Simulation summary

Crystal & Space group & Functional & Formation energy from the elements [eV atom⁻¹] \\
\hline
Ta6CN5 & P-31m & DFT-LDA & -1.4 \\